At the r2SCAN+rVV10//rev-vdW-DF2 level, the dissociation of Al(CH₃CH(CH₂)CH₃)2F* into Al(CH₃CH(CH₂)CH₃)2* and F* on Al-terminated γ-TiAl(110) (remark: this method puts whole depositions too far uphill; the slab's lower magnetic state isn't used) shows a reaction energy (each species adsorbed separately) of 0.50 eV.
According to r2SCAN+rVV10//rev-vdW-DF2, the formation of surface-bound CH₂CCHCHCHCHCC from adsorbed cyclo[CCCH₂CCHCHCHCH] on the Si termination of PtSi(011) (lattice constants b < a < c) (remark: not checked against measurements) has a reaction energy (each species adsorbed separately) of -0.47 eV.
According to r2SCAN+rVV10//rev-vdW-DF2, hydrogenation of the surface acac ligand to Hacac* by H₂O*, leaving OH*, on Ir(211) (Hacac: acetylacetone (enol), acac: acetylacetonate) (remark: not checked against measurements) has a reaction energy (each species adsorbed separately) of -0.18 eV.
At the r2SCAN+rVV10 level, the reaction Hf(MeCp)2Me(OMe) → Hf(MeCp)2(OMe)* + Me* (Hf(MeCp)2Me(OMe) = methoxo(methyl)bis(methylcyclopentadienyl)hafnium) on bare TiN(100) (1.16 nm² cell) (remark: not checked against measurements) shows a reaction energy (from the separated reactants to the adsorbed products) of -1.69 eV.
At the RPBE//rev-vdW-DF2 level, the reaction Rh(CH3)Cl2* → RhCl2* + CH3* on Al/Rh-terminated RhAl(110) (remark: this method puts whole depositions too far uphill) shows a reaction energy (each species adsorbed separately) of -0.15 eV.
At the r2SCAN+rVV10//rev-vdW-DF2 level, Si₂H₆* + F* -> SiH₃SiH₂* + HF* on Mo (111) (remark: not checked against measurements) shows a reaction energy (each species adsorbed separately) of -0.20 eV.
At the r2SCAN+rVV10 level, the reaction RuO4 → RuO3* + O* at a full inhibitor layer of hexafluoroacetylacetone (enol) (bound by Hhfac → C5HO2F6* + ½ H2; 2.7 per nm²), less one molecule per cell, on bare Cu(111) (1.48 nm² cell) (remark: not checked against measurements; the inhibitors move aside, over an unknown barrier) shows a reaction energy (from the separated reactants to the adsorbed products) of -3.27 eV.
According to optB88-vdW//r2SCAN+rVV10, the reaction [C4H10O3Si]H* + Hf(NMe2)4 → [C4H10O3Si]Hf(NMe2)3* + HNMe2 (Hf(NMe2)4 = tetrakis(dimethylamido)hafnium) at a full inhibitor layer of butyltrihydroxysilane (bound by Si(nBu)(OH)3 + NH2* → SiC4H11O3* + NH3; 3.4 per nm²), less one molecule per cell, on amorphous Si₃N₄ surface with 4.3 NH₂ nm⁻² and 4.3 NH nm⁻² (1.16 nm² cell) (remark: not checked against measurements; its edge-sharing tetrahedra may be unusually reactive; one patch of a glass that a learned potential made; the reference layer relaxed to a lower form; the separated products may be too high; the slab has a lower form) has a reaction energy (from the separated reactants to the separated products) of -1.42 eV.
According to rev-vdW-DF2, AlH(CH₃)₂F* + TaF₄* → Al(CH₃)₂F* + TaHF₄* on Al₃Ta(110) (Al termination) (remark: this method puts whole depositions too far uphill) has a reaction energy (each species adsorbed separately) of -0.07 eV.
According to optB88-vdW//r2SCAN+rVV10, the reaction O-H* + MoO2Cl2 → O-MoO2Cl* + HCl at a full inhibitor layer of aniline (bound by aniline + OH* → C6H6N* + H2O; 2.3 per nm²) on hydroxylated monoclinic ZrO2(-111), with 4.5 bridging OH per nm² (1.33 nm² cell) (remark: not checked against measurements; the separated products may be too high) has a reaction energy (from the separated reactants to the separated products) of -0.30 eV.
According to r2SCAN+rVV10, the reaction O-H* + PH2(tBu) → O-PH2* + isobutane (PH2(tBu) = (tert-butyl)phosphine) on amorphous Al₂O₃ surface with an OH density of 7.2 nm⁻² (1.11 nm² cell) (remark: not checked against measurements; one patch of a glass that a learned potential made; other bonds change too; the slab has a lower form) has a reaction energy (from the separated reactants to the adsorbed products) of -1.02 eV, a reaction energy (from the separated reactants to the separated products) of -0.61 eV and a desorption energy of the gaseous product of 0.41 eV.
According to optB88-vdW//rev-vdW-DF2, the reaction Ru(C6H6)* → Ru* + C6H6* on Ru(0001) (remark: this method puts whole depositions too far uphill) has a reaction energy (each species adsorbed separately) of -0.25 eV.
At the RPBE//rev-vdW-DF2 level, the reaction Al(N(CH3)2)Cl2* → AlCl2* + N(CH3)2* on Al/Sc-terminated Al3Sc(111) (remark: this method puts whole depositions too far uphill) shows a reaction energy (each species adsorbed separately) of 0.28 eV.
According to r2SCAN+rVV10, the reaction 2 As (top layer) → As2(g) + a dimer vacancy (desorption of a group V dimer) at the two atoms of one dimer (bare As and bare As) on bare In₀.₅Ga₀.₅As(001)-β2(2×4) (the dimer is a top one, 2.75 nm² cell) (remark: not checked against measurements; for the first to leave a perfect terrace; one random arrangement of the alloy) has a reaction energy (to the separated products) of 3.32 eV.
At the ωB97M-V//r2SCAN+rVV10 level, the reaction O-H* + MoO2Cl2 → O-MoO2Cl* + HCl at a full inhibitor layer of (dimethylamino)trimethylsilane (bound by SiMe3(NMe2) + H* → SiC3H9* + C2H7N; 2.7 per nm²) on amorphous MoO3 with 4.1 OH per nm² (a model of molybdenum's native oxide) (1.46 nm² cell) (remark: not checked against measurements; a surface atom is drawn up, over an unknown barrier; one patch of a glass that a learned potential made) shows a reaction energy (from the separated reactants to the separated products) of -0.05 eV.
According to r2SCAN+rVV10, the reaction O-H* + Hf(MeCp)2Me2 → O-Hf(MeCp)2Me* + CH4 (Hf(MeCp)2Me2 = dimethylbis(methylcyclopentadienyl)hafnium) at a full inhibitor layer of aniline (bound by aniline + OH* → C6H6N* + H2O; 4.2 per nm²), less one molecule per cell, on amorphous HfO₂ surface with an OH density of 6.7 nm⁻² (1.19 nm² cell) (remark: not checked against measurements; a surface atom is drawn up, over an unknown barrier; one patch of a glass that a learned potential made) has a reaction energy (from the separated reactants to the adsorbed products) of -0.18 eV and a reaction energy (from the separated reactants to the separated products) of -0.29 eV.
At the RPBE//r2SCAN+rVV10 level, the reaction SiCl2* → SiCl* + Cl* (decomposition of an adsorbed fragment; the group's Cl moves to a surface Si atom that is two bonds from its site) bridging the two atoms of one dimer (Si and Si) on otherwise clean Si(001)-2×1 (2.36 nm² cell) (remark: not checked against measurements; a state with two lone dangling bonds may have a lower, spin-polarized form) shows a reaction energy of 0.08 eV.
At the RPBE//rev-vdW-DF2 level, the reaction AlH3F* → AlH3* + F* on Al-terminated Al3Ti(110) (remark: this method puts whole depositions too far uphill) shows a reaction energy (each species adsorbed separately) of 0.15 eV.
At the ωB97M-V//r2SCAN+rVV10 level, the reaction O-H* + (O)2Sn(NMe2)2* → (O)3Sn(NMe2)* + HNMe2 (later ligand exchange; following O-H* + Sn(NMe2)4 → O-Sn(NMe2)3* + HNMe2 and then O-H* + O-Sn(NMe2)3* → (O)2Sn(NMe2)2* + HNMe2; the grafted Sn is bonded to two O of the surface) on amorphous SiO₂ surface with an OH density of 4.1 nm⁻² (1.45 nm² cell) (remark: not checked against measurements; may be largely strain; one patch of a glass that a learned potential made) shows a reaction energy (to the separated products) of 0.50 eV, a reaction energy (to the adsorbed products, before desorption) of -0.94 eV and a desorption energy of the gaseous product of 1.45 eV.
According to r2SCAN+rVV10//rev-vdW-DF2, the reaction SiHN(C(CH3)(NCH3))(CH3)* → SiN(C(CH3)(NCH3))(CH3)* + H* on Sc/Si-terminated ScSi(010) (axes c < a < b) (remark: not checked against measurements; the program warned about an electronic state) has a reaction energy (each species adsorbed separately) of -0.21 eV.
According to optB88-vdW//rev-vdW-DF2, the bond scission of adsorbed CF₃ that gives CF₂* and F* on rhodium (211) (remark: not checked against measurements) has a reaction energy (each species adsorbed separately) of -0.82 eV.
At the r2SCAN+rVV10//rev-vdW-DF2 level, surface decomposition of CH₃NH* to CH₃N* + H* on the Si termination of TaSi₂(101̄2) (remark: not checked against measurements) shows a reaction energy (each species adsorbed separately) of -0.17 eV.
According to r2SCAN+rVV10, the reaction Si-N + HF → Si-F + H-N of one molecule with one Si-N bond in amorphous-phase Si₂N₂O (at one 1.75 Å bond picked as typical, with the attacked Si bonded to 1 O and 3 N, and the leaving N to 3 Si at angles of 87° and 134° to the bond) (remark: this method missed its lab check on reaction energies; a learned potential made the glass; other bonds change too) has a reaction energy (from the free gas and the empty glass, negative if favourable) of 0.52 eV.
At the optB88-vdW//r2SCAN+rVV10 level, the reaction WCl5 → WCl5* (between the inhibitors) at a full inhibitor layer of bis(dimethylamino)dimethylsilane (bound by SiMe2(NMe2)2 → SiC4H12N* + C2H6N*; 1.3 per nm²) on W(110) (clean surface) (1.48 nm² cell) (remark: not checked against measurements) shows a reaction energy (from the separated reactants to the adsorbed products) of -3.16 eV.
At the rev-vdW-DF2//r2SCAN+rVV10 level, the reaction H2 → H* + H* on bare WC(0001), ending in W (0.88 nm² cell) (remark: not checked against measurements) shows a reaction energy (from the separated reactants to the adsorbed products, with the surface annealed) of -2.00 eV.
At the rev-vdW-DF2 level, the reaction Ru(acac)3* + H* → Ru(acac)2* + Hacac* on Ru/Si-terminated CsCl-type RuSi(110) (Hacac: acetylacetone (enol), acac: acetylacetonate) (remark: this method puts whole depositions too far uphill) shows a reaction energy (each species adsorbed separately) of -1.37 eV.
At the rev-vdW-DF2 level, surface decomposition of CH₃N* to CH₂N* + H* on the Si termination of Mo₃Si(110) (remark: not checked against measurements) shows a reaction energy (each species adsorbed separately) of 0.51 eV.
At the optB88-vdW//rev-vdW-DF2 level, the reaction Ni(iPr-dad)* → Ni(CH3CH(CH3)NCHCHNC(CH3)CH3)* + H* on Al/Ni-terminated NiAl(110) (iPr-dad: 1,4-diisopropyl-1,4-diazabutadiene) (remark: this method puts whole depositions too far uphill) shows a reaction energy (each species adsorbed separately) of 0.18 eV.
According to RPBE//rev-vdW-DF2, the reaction CNH* → CN* + H* on Si-terminated TiSi(210) (axes b < c < a) (remark: not checked against measurements) has a reaction energy (each species adsorbed separately) of 0.04 eV.
According to RPBE//rev-vdW-DF2, the dissociation of adsorbed SiCl into adsorbed Cl and Si on the Ni-terminated δ-Ni₂Si(100) surface (lattice parameters b < a < c) (remark: not checked against measurements; the surface itself rearranges) has a reaction energy (each species adsorbed separately) of 0.03 eV.
At the rev-vdW-DF2 level, AlH₃F(a) → AlH₃(a) + F(a) on IrAl(110)-Al/Ir (remark: this method puts whole depositions too far uphill; a bond is so stretched that an adsorbate may be little more than its pieces) shows a reaction energy (each species adsorbed separately) of 1.18 eV.
According to rev-vdW-DF2, the reaction NbH3Cp2* → NbH3(cyclo[CCHCHCHCH])(Cp)* + H* on Si-terminated NbSi2(10-12) (remark: this method puts whole depositions too far uphill) has a reaction energy (each species adsorbed separately) of -0.82 eV.